DFT results

PBEsol predicts that TaV (P-3m1) has an enthalpy of formation of 0.4 eV per atom.